Computed values

r2SCAN ΔSCF run on wurtzite ZnO, Hᵢ-N_{O} complex, charge 0, atom: N with 1 H at 1.03 Å and 4 Zn at 2.02 to 2.03 Å, part of the defect (remark: such values missed their lab check) finished: N 1s core-level binding energy shift relative to substitutional N on the O site in charge state -1 = 2.08 eV, N 1s initial-state CLS vs. N_O (q = -1) = 1.54 eV, core-hole screening contribution to the N 1s binding-energy shift with respect to substitutional N_O with charge -1 = 0.54 eV
LDA run on HfO₂ (Pca2₁), (101) film at -1% biaxial strain, uniform polarization reversal with the polar and spacer layers swapping roles (remark: the same calculation in r2SCAN+rVV10 missed its lab check; real films switch at far lower fields) finished: forward-switching intrinsic Ec, from the steepest gradient of the energy–polarization path = 17.2 MV/cm, Ec,int from the path's maximum slope, backward direction = 17.1 MV/cm
CCSD(T)//PBE0-D3(BJ) run on gas-phase reaction CH2CHNH2 → CH2CNH + H2 (remark: not checked against measurements) finished: enthalpy change for the reaction at 298 K = 131.6 kJ mol⁻¹
harmonic transition-state theory on RPBE//rev-vdW-DF2 run on reaction MoCp(CO)2* → Mo(CO)2* + (Cp)* on Mo(110) precovered with 11.4 O per nm², 1.75 nm² cell (remark: the layer rearranges into a higher form than its reference, and a lower one may exist; the layer has a lower arrangement that the search missed; the barrier may be far too high, as the path may not begin at the reactant's lowest pose) finished: log10 kb (s⁻¹ per site, unit coverages) at 300 °C = -1.8
r²SCAN run on a-InGaZnO₄ obtained at a quenching rate of 3 K ps⁻¹, In atom (bonded to 5 O; 2.65 Å from the defect) at interstitial H (charge -1; as a hydroxyl; nearest metals Ga at 2.4 Å, In at 2.7 Å, Ga at 2.7 Å, In at 2.9 Å and Ga at 3.2 Å) (remark: such values missed their lab check, which had only other elements; a learned potential made the glass; it may ionize in a larger cell; metals trap two of the electrons, and in HSE06 such forms are almost never as stable as charge +1) finished: quadrupole coupling constant C_Q of ¹¹⁵In = 182 MHz, electric field gradient asymmetry parameter = 0.78
RPBE ΔSCF on r2SCAN+rVV10 geometries run on bare CoSi2(111), ending in a Si-Co-Si trilayer, Cl atom (bonded to Si and Co of the surface) of reacted SiHCl3 (split into Cl2Si (on Co and Si), H (on Si) and Cl (on Co and Si)), coverage 0.91 per nm² (remark: not checked against measurements; other products may be lower) finished: Cl 2p3/2 binding energy plus the adsorbate-free surface's work function minus the 2p3/2 binding energy of Cl bonded to Si in gaseous SiHCl₃ = -2.63 eV
HISS run on wurtzite AlN, Si_{Al}, net spin 1 μB at charge 0 and 0 μB at charge -1 (remark: one charge is never the lowest (negative U); this method missed its lab check) finished: acceptor level (0/-) above Ev = 5.94 eV, acceptor level (0/-) below Ec = 0.68 eV
r2SCAN+rVV10 run on amorphous SiO2 with 4.1 OH per nm², band of the antisymmetric Si-O stretch of O bonded to two Si (one mode per cell) at the reacting site after the step O-H* + Si(nPr)Cl3 → O-Si(nPr)Cl2* + HCl, 1.5 nm² cell (remark: not checked against measurements; one small patch, and a learned potential made the glass; the product may have lower forms) finished: IR intensity per cell from the dynamic dipole normal to the surface = 200 km/mol
LAK on r2SCAN geometries run on a-InGaZnO (In:Ga:Zn = 1:3:2), O atom (bonded to 1 Ga and 3 Zn; to 1 Ga and 2 Zn without the defect; 2.68 Å from the defect) at an O vacancy (charge +2; the missing O was bonded to 3 Ga; nearest metals Ga at 1.7 Å, Ga at 1.9 Å, Zn at 3.1 Å, Zn at 3.3 Å and Ga at 3.4 Å) (remark: such values missed their lab check; a learned potential made the glass; includes a lasting rearrangement of the glass) finished: ¹⁷O quadrupole coupling constant (C_Q) = 3.51 MHz
rev-vdW-DF2 run on reaction Ti(CH3CH(CH3)O)3* → Ti(CH3CH(CH3)O)2* + CH3CH(CH3)O* on Al-terminated γ-TiAl(110) (remark: this method missed its lab check; the program warned about an electronic state) finished: ETS − EIS, with the adsorbed reactant as initial state = 0.93 eV
B2GP-PLYP-D3(BJ)//ωB97X-D3(BJ) run on gas-phase dissociative ionization e⁻ + tBuCl → CH3CCl(CH2)CH3 + H⁺ + 2 e⁻, parent molecule: tert-butyl chloride (remark: this method's mean absolute error is over its lab check's limit) finished: minimum energy thermochemically required for the reaction at 0 K = 17.79 eV
RPBE//rev-vdW-DF2 run on RuCl2(CO)2 adsorbed on Ru(0001) (remark: the same calculation in rev-vdW-DF2 missed its lab check) finished: formation energy (reference states: Ru(s), CH₄(g), H₂O(g), HCl(g), H₂(g)) = 1.68 eV
r²SCAN run on ZnO (space group P6_3mc) doped with 5.9×10²⁰ cm⁻³ of Sb replacing 1.39% of the Zn atoms, periodic array of neutral dopants, at the undoped r2SCAN lattice, site symmetry 3m, no spin-orbit coupling (remark: not checked against measurements; another form is close in energy, and other methods may prefer it; one dopant per cell can't show mixed charge states) finished: free-electron density normalized to the dopant density (n/N_dop) = 1
transition-state theory on rev-vdW-DF2//r2SCAN+rVV10 run on amorphous Si3N4 with 4.3 F and 4.3 NH per nm², reaction N-H* + HfCp(NMe2)3 → N-Hf(C5H5)(NMe2)2* + HNMe2 (HfCp(NMe2)3 = (cyclopentadienyl)tris(dimethylamido)hafnium), 1.16 nm² cell, gas at 10 Pa (remark: this method missed its lab check on sticking probabilities; crowded by its periodic images; its edge-sharing tetrahedra may be unusually reactive; one patch of a glass that a learned potential made; other bonds change too; the adsorbed molecule has a nearly broken bond; the slab has a lower form) finished: Arrhenius activation energy of the reaction from the adsorbed state at 250 °C = 0.56 eV, log10 k_fwd (k_fwd in s⁻¹, adsorbed reactant) at 250 °C = 7.1
r2SCAN with semicore states run on a-InGaZnO (In:Ga:Zn = 4:2:3), O atom (bonded to 3 In and 1 Zn at 1.91 to 2.25 Å), defect-free, quenched sample 6 (remark: such values missed their lab check; a learned potential made the glass) finished: ¹⁷O quadrupole coupling constant (C_Q) = 1.91 MHz
r2SCAN with semicore states run on a-InGaZnO (In:Ga:Zn = 2:2:1), O atom (bonded to 1 In and 2 Ga at 1.85 to 2.05 Å), defect-free, quenched sample 8 (remark: such values missed their lab check; a learned potential made the glass) finished: ¹⁷O quadrupole coupling constant (C_Q) = 4.73 MHz